Simulation summary

PdBa2 (I4/mmm) | r2SCAN meta-GGA | calculated bandgap 0.00 eV
AgPdYGe2 (I-4m2) | HSE06 hybrid DFT | bulk modulus K 109 GPa
Al3BNP3 (Cm) | MS2 (remark: doubtful: it includes the strain energy of another functional's geometry) | formation enthalpy -0.52 eV/atom
Ga2AlCu3O6 (C2/m) | HSE06 hybrid DFT | formation enthalpy -1.68 eV/atom
MoW2Si (P42/mmc) | PET-OMAD-S (machine-learned potential) | formation enthalpy -0.19 eV/atom
Zr4NiSn (I422), on the lattice of Zr4NiGe | r2SCAN meta-GGA | ab-plane electron-phonon resistivity at room temperature 123.9 uOhm cm | c-axis electron-phonon resistivity at room temperature 77.07 uOhm cm | EPC constant λ 0.683 | electronic MFP λ_e (T = 300 K) 1.939 nm
CdYAl (P63/mmc) | DFT-LDA | average DOS within approximately ±0.2 eV of the Fermi level 0.690 states/eV per atom
CdZn7S5Se3 (P3m1) | DSH | calculated bandgap 2.32 eV
SnTaZr2 (Cmcm) | r2SCAN meta-GGA | lowest optical-branch frequency at the BZ center (negative for an imaginary mode) 78.52 cm-1
AlRuZr (Cmcm) | DFT-LDA | calculated bandgap 0.00 eV
Cd2HgS2Se (Cm) | DFT-LDA (remark: doubtful: the gap is so narrow that the bands may be crossed or inverted) | calculated bandgap 0.13 eV
Ga6LaSi (P4/mmm) | PET-MAD-S 1.6 (machine-learned potential) | VRH shear modulus G 27.46 GPa | E_VRH 73.15 GPa | elastic constant C11 103.7 GPa | elastic constant C12 60.97 GPa | elastic constant C13 50.80 GPa | elastic constant C33 120.9 GPa
AlGa2InSb4 (R3m) | DFT-LDA | formation enthalpy -0.13 eV/atom
GaNaFr2Cl3F3 (Fmm2) | r2SCAN meta-GGA | formation enthalpy -2.40 eV/atom
AgCaO2 (P4/mmm) | MACE-MPA-0 (machine-learned potential) | lowest optical-branch frequency at the BZ center (negative for an imaginary mode) -78.18 cm-1
GaAgGeSe4 (I-4) | r2SCAN meta-GGA | ε(0) 10.2